formula & symmetry & system & method & remark & result \\
\hline
Ga2TeSe & Ima2 & -1.5% biaxial strain in the (001) plane & DFT-PBEsol & - & E_strain 2.714 meV per atom; average in-plane stress (tensile positive) -1.141 GPa \\
tetragonal AgLiB2S4 & I-4 & [110]–[001] shear strain: +2.25% & DFT-r2SCAN & - & E_strain 1.111 meV per atom; shear stress 1.094 GPa \\
orthorhombic AlGaPAs & Pmm2 & biaxial ε_∥ = -3%, (001) plane & PET-MAD-S 1.6 (machine-learned potential) & - & E_strain 14.93 meV per atom; average in-plane stress (tensile positive) -3.815 GPa \\
tetragonal intermetallic Mg4ZnGa & P4/mmm & uniaxially strained by +3% along [100] & DFT-PBEsol & doubtful & E_strain 2.104 meV per atom \\
rhombohedral barium lanthanum tantalum oxide Ba2LaTaO6 & R-3 & uniaxially strained by +1.5% along [1-100], zero transverse strain & BEEF-vdW & - & E_strain 1.757 meV per atom; uniaxial tensile stress (negative in compression) 2.622 GPa \\
Na4Cd4P2BiSb & Pm & +2.25% shear strain between [100] and [010] & DFT-r2SCAN & - & E_strain 0.734 meV per atom; shear stress 0.447 GPa \\
NbSn2S2Se4 & P3m1 & +2.4% biaxial strain in the (0001) plane & SCAN+rVV10 & doubtful & E_strain 10.52 meV per atom \\
KAlO2 & Pbca & -0.8% biaxial strain in the (001) plane & DFT (LDA) & - & E_strain 0.535 meV per atom; average in-plane stress (tensile positive) -0.834 GPa \\
orthorhombic GaIn3As2Sb2 & Amm2 & +2% (010) biaxial strain, out-of-plane dimension fixed & DFT-PBEsol & - & E_strain 8.222 meV per atom; average in-plane stress (tensile positive) 2.130 GPa \\
Sn2GeSe6 & - & sheet, +1% biaxial strain in its plane & PET-MAD-S 1.6 (machine-learned potential) & - & E_strain 2.272 meV per atom; mean in-plane stress (σ_xx + σ_yy)/2 (negative in compression) 0.867 N/m \\
tetragonal NbNaCs2OF5 & I4mm & uniaxially strained by +0.5% along [110] & SevenNet-0 (machine-learned potential) & - & E_strain 0.051 meV per atom; uniaxial tensile stress (negative in compression) 0.181 GPa \\
rhombohedral barium copper arsenide BaCu4As2 & R-3m & biaxial ε_∥ = -0.8%, (0001) plane & PET-OMat-S (machine-learned potential) & - & E_strain 1.335 meV per atom; average in-plane stress (tensile positive) -1.472 GPa \\